DFT (r2SCAN) predicts that crystalline MoZrN2 on amorphous HfSiO4 (remark: a learned potential made the glass; this method failed its lab check) has a Φ<sub>m</sub>,eff of 5.123 eV. r²SCAN+rVV10 gives P4/mmm CoPt(001) on Fd-3m MgSc2S4(100) (remark: this method failed a lab check: work of separation) a work of separation (WoS) of 1.72 J m⁻². r²SCAN+rVV10 gives Cr(110) bonded to Al-terminated Ti<sub>2</sub>AlC(0001) (211 MAX structure) a separation between the metal and substrate slabs of 2.15 Å. r²SCAN+rVV10 gives cubic AlAs(110) deposited on tetragonal CuInSe<sub>2</sub>(110) (remark: this method missed its lab check) a conduction band discontinuity ΔE<sub>c</sub> (positive if higher in AlAs) of 1.07 eV. hybrid DFT (HSE06) predicts that Sn substituting for Si at the C54-TiSi<sub>2</sub>(311)/Si(111) interface (1.3×10¹⁴ cm⁻²) (remark: the contact is strongly strained; an idealized interface; the same calculation in r2SCAN failed its lab check) has a segregation energy from bulk Si of -0.48 eV, a segregation energy from bulk C54-TiSi<sub>2</sub> of -0.82 eV and an impurity energy in bulk C54 TiSi<sub>2</sub> referenced to bulk Si of 0.34 eV. r²SCAN+rVV10 predicts that rhombohedral AlF<sub>3</sub>(0001) with a tetragonal CuAl<sub>2</sub>(110) overlayer (remark: this method failed a lab check: work of separation) has a work of separation (WoS) of 0.79 J m⁻². r²SCAN+rVV10 gives cubic CdTe(100) with a cubic ZrN(100) overlayer (remark: this method failed a lab check: work of separation) a work of separation (WoS) of 1.04 J m⁻². hybrid DFT (HSE06) gives Si(001)/CoSi<sub>2</sub>(001) heterointerface having a half plane of Co atoms, with B atoms occupying Si sites (1.69×10¹⁴ cm⁻²) (remark: another sort of site lies lower; the Fermi level reaches a band edge; an idealized interface; the same calculation in r2SCAN failed its lab check) a Φ<sub>Bn</sub> of 1.16 eV and a p-type SBH of 0.00 eV. r²SCAN+rVV10 with HSE06 band edges gives Sn(100) bonded to NaCl(110) (rock salt structure) an n-SBH of 3.13 eV. DFT (r2SCAN) predicts that Be on BAs(001) has an interface energy of 1.72 J m⁻². r²SCAN+rVV10 predicts that Mg(0001) on W-ended W2B(001) (CuAl2 structure) has an interfacial cleavage energy of 2.83 J m⁻², a work of adhesion (limited to the metal's work of cohesion) of 1.33 J m⁻², an equilibrium wetting angle θ<sub>eq</sub> of 0 ° and a separation between the metal and substrate slabs of 2.38 Å. DFT (r2SCAN) gives NbS on SiGe(001) an interface energy of 0.55 J m⁻². DFT (r2SCAN) predicts that Ir2P on 6H-SiC(000-1) has an interface energy of 1.17 J m⁻². r²SCAN+rVV10 gives I4/mmm TaNi2(110) on Pm-3m ScF3(110) (remark: this method failed a lab check: work of separation) a work of separation (WoS) of 1.30 J m⁻². r²SCAN+rVV10 predicts that V(110) on CaTiO3(001) (orthorhombic perovskite structure) (remark: the interface didn't stay intact) has a separation between the metal and substrate slabs of 1.21 Å. r²SCAN+rVV10 gives R-3c LaAlO3(01-12) on Pnma Ba3GeO(010) a minimum interfacial distance of 1.82 Å. DFT (r2SCAN) gives HfSi<sub>2</sub> on a Si(110) substrate, with Se segregated at the interface an interface energy of 0.95 J m⁻². a dielectric-dependent hybrid+SOC predicts that LaYO3/LaSc0.25Lu0.75O3 on LaSc0.25Lu0.75O3(001) (remark: this method failed a lab check: barrier for electrons) has a conduction band discontinuity ΔE<sub>c</sub> (positive if higher in LaSc<sub>0.25</sub>Lu<sub>0.75</sub>O<sub>3</sub>) of -0.157 eV. r²SCAN+rVV10 with HSE06 band edges gives orthorhombic GeS(001) deposited on cubic TbN(100) (remark: 4f levels left out) a valence band discontinuity ΔE<sub>v</sub> (positive if higher in GeS) of 0.26 eV and a conduction band discontinuity ΔE<sub>c</sub> (positive if higher in GeS) of 1.22 eV. r²SCAN+rVV10 with HSE06 band edges predicts that GaSe(0001) [P-6m2] deposited on rhombohedral MoS<sub>2</sub>(0001) has a valence band discontinuity ΔE<sub>v</sub> (positive if higher in GaSe) of 0.28 eV and a conduction band discontinuity ΔE<sub>c</sub> (positive if higher in GaSe) of 0.65 eV. DFT (r2SCAN) predicts that Pd3Co on amorphous Al2O3 (remark: a learned potential made the glass; this method failed a lab check: effective work function on HfO₂) has a Φ<sub>m</sub>,eff of 4.932 eV. DFT (r2SCAN) gives Mg2Cu on 6H-SiC(0001) an interface energy of 1.31 J m⁻². r²SCAN+rVV10 gives cubic ZnSe(110) with a hexagonal NbN(10-10) overlayer a minimum interfacial distance of 2.09 Å and an interface dipole potential step ΔV of -0.19 eV. DFT (r2SCAN) predicts that PdSn4 on CdZnTe2(110) has an interface energy of 0.48 J m⁻². r²SCAN+rVV10 predicts that tetragonal Cu<sub>2</sub>CdSiTe<sub>4</sub>(110) with a tetragonal SrO<sub>2</sub>(001) overlayer has a work of separation (WoS) of 0.29 J m⁻², a minimum interfacial distance of 1.94 Å and an interface dipole potential step ΔV of -1.20 eV. r²SCAN+rVV10 with HSE06 band edges predicts that cubic Si(100) deposited on orthorhombic BiInO<sub>3</sub>(110) has a valence band discontinuity ΔE<sub>v</sub> (positive if higher in Si) of 1.49 eV. DFT (r2SCAN) predicts that the GaN–La<sub>0.8</sub>Nb<sub>0.2</sub>O<sub>1.7</sub> interface (remark: a learned potential made the glass) has a gate dielectric density of 5.652 g/cc and a high-frequency dielectric constant of the insulator of 4.124. r²SCAN+rVV10 gives Cmcm ScSi(010) on R-3c Ga2O3(10-11) a minimum interfacial distance of 1.98 Å and an interface dipole potential step ΔV of -2.30 eV. r²SCAN+rVV10 gives hexagonal CaAgAs(10-10) with a cubic CoSi(100) overlayer a minimum interfacial distance of 2.40 Å and an interface dipole potential step ΔV of 0.82 eV. When the interface of Ge with AlAs is measured, the valence band offset is 0.95 eV (in size, amorphous Ge deposited on AlAs(110), photoemission). r²SCAN+rVV10 with dielectric-dependent hybrid r²SCAN band edges gives cubic Ge(110) deposited on cubic AlAs(110) a valence band discontinuity ΔE<sub>v</sub> (positive if higher in Ge) of 1.37 eV. hybrid DFT (HSE06) gives Bi_Si substitutional impurity at the CoSi<sub>2</sub>(111)∥Si(111) interface, type-A orientation (1.95×10¹⁴ cm⁻²) (remark: the contact is strongly strained; an idealized interface; the same calculation in r2SCAN failed its lab check) a segregation energy from bulk Si of -0.56 eV, an E<sub>seg</sub> (relative to bulk CoSi<sub>2</sub>) of -1.42 eV and a ΔE for impurity transfer (bulk Si → bulk CoSi<sub>2</sub>) of 0.85 eV. r²SCAN+rVV10 predicts that P6/mmm YGa2(10-11) on P-421c Pd4S(100) has a work of separation (WoS) of 3.52 J m⁻², a minimum interfacial distance of 2.38 Å and a contact potential difference of -0.72 eV.